Computed values

| compound | case | functional | remark | result |
|---|---|---|---|---|
| stepped Si(001)-(2×1) (rebonded SB steps, otherwise clean) | reaction GeH3* → GeH2* + H* (decomposition of an adsorbed fragment; the group's H moves to a surface Si atom that is two bonds from its site, and its Ge atom bonds to a surface Si atom that is bonded to its site) at two neighbouring rebonded atoms at a step's foot (Si-GeH3 and Si-H), periodic surface cell, 4.73 nm² | rev-vdW-DF2//r2SCAN+rVV10 | not checked against measurements; a bare dimer is flat rather than buckled in some state; a structure isn't fully relaxed; its electronic state is in doubt; the steps were kept buckled, though a level form with spins is lower in some methods | ΔE_r to the product at the lowest-energy site found -0.06 eV |
| (01-12) InF3 | ligand transfer F* + BCl3 → Cl* + BFCl2, which hands Cl to a top In atom (originally bonded to 6 F; already with 2 Cl in place of as many F), 1.17 nm^2 surface supercell | r2SCAN+rVV10 | not checked against measurements; other bonds change too | reaction energy before product desorption, relative to the separated reactants -1.26 eV |
| hydroxylated monoclinic ZrO2(001), with 7.5 bridging OH per nm² | reaction O-H* + Ti(NMe2)4 → O-Ti(NMe2)3* + HNMe2 (first ligand exchange), 1.07 nm² cell | rev-vdW-DF2//r2SCAN+rVV10 | not checked against measurements | reaction energy after byproduct desorption, relative to the separated reactants -1.08 eV; ΔE_rxn (separated reactants → separated products, best site found) -1.82 eV; ΔE (separated reactants → adsorbed products, before desorption) -1.43 eV; energy change on desorption of the product molecule (adsorbed → gas) 0.35 eV |
| surface step NH2* + O* → NH* + OH* on the Si/Ti-terminated (131) surface of C54 TiSi2, indexed with a < b < c | - | r2SCAN+rVV10//rev-vdW-DF2 | not checked against measurements | ΔE_r (each adsorbed species calculated separately) 0.29 eV |
| non-crystalline MgSiO3 | reaction Si-O + H2 → Si-H + H-O of one molecule with one Si-O bond, single site chosen for a low-energy product: bond length 1.62 Å, Si under attack bound to 4 O, departing O bound to 1 Si and 2 Mg with angles of 91° and 170° to that bond | r2SCAN on r2SCAN+rVV10 geometries | the same calculation in r2SCAN+rVV10 missed its lab check on reaction energies; a learned potential made the glass; other bonds change too; the search is unsure in glasses with a metal | ΔE_rxn (vs. free molecule + empty glass, negative = favourable) 0.46 eV |
| clean (111) surface of Pt | reaction NMe2* → NMe* + CH3* (ligand's decomposition on a metal; following HNMe2 → NMe2* + H), periodic surface cell, 1.07 nm² | r2SCAN+rVV10 | not checked against measurements; its electronic state is in doubt; the initial surface has a lower form | reaction energy (ΔE_rxn) -0.41 eV; ΔE_r to the product at the lowest-energy site found -0.81 eV |
| the reaction H2* → 2 H* on Rh(211) precovered with 2.8 CH2CHCH2 per nm² | 1.07 nm² cell | RPBE//rev-vdW-DF2 | not checked against measurements; an adsorbed state may be short-lived; it may split as it lands | ΔE_r (each adsorbed species calculated separately) -0.47 eV |
| reaction Cu(hfac)(vtms)* → Cu(CF3C(O)CC(CF3)O)(vtms)* + H* on Al/Cu-terminated η2-CuAl(001) (axes b < c < a) | hfac: hexafluoroacetylacetonate, vtms: vinyltrimethylsilane, SiC5H12 | RPBE//rev-vdW-DF2 | this method puts whole depositions too far uphill | ΔE_r (each adsorbed species calculated separately) 0.79 eV |
| elementary step SiI3* → SiI2* + I* on δ-phase Ni2Si(100) in the b < a < c axis setting (Ni termination) with Si pre-adsorbed at 13.4 per nm² | cell cross-section 1.05 nm^2 | RPBE//rev-vdW-DF2 | not checked against measurements; the surface itself rearranges | ΔE_r (each adsorbed species calculated separately) -0.50 eV |
| reaction Ir(CH2CH)(C2H4)(acac)* → Ir(CH2CH)(acac)* + C2H4* on Ir(100) | acac: acetylacetonate | r2SCAN+rVV10//rev-vdW-DF2 | this method puts whole depositions too far uphill | ΔE_r (each adsorbed species calculated separately) -0.19 eV |
| reaction Al(N(CH3)2)3* + ZrCpCl3* → Al(N(CH3)2)3Cl* + ZrCpCl2* on Al-terminated D023-ZrAl3(110) | - | rev-vdW-DF2 | this method puts whole depositions too far uphill | ΔE_r (each adsorbed species calculated separately) -0.11 eV |
| AlCl3* dissociation to AlCl2* + Cl* at the (111) surface of nickel | - | rev-vdW-DF2 | this method puts whole depositions too far uphill | ΔE_r (each adsorbed species calculated separately) -0.24 eV |